Computed values

1. MnMg2Se3 (space group Imm2), (100)-oriented surface, thickness t = 8.4 Å: optPBE-vdW (remark: not the ground state) E_vac − E_CBM 4.34 eV
2. Ga2CaSiN4 (space group I-42m), (100)-oriented surface, thickness t = 4.9 Å: HISS+SOC computed energy gap 1.73 eV
3. La2Ir3CoSi4 (space group P-4m2), Zr substituting for La, 1 in 6: r²SCAN substitution energy 0.64 eV
4. Mo2W2Ta3 (space group Fmmm): HISS density of states N(E) averaged over approximately E_F ± 0.4 eV 0.529 states/eV per atom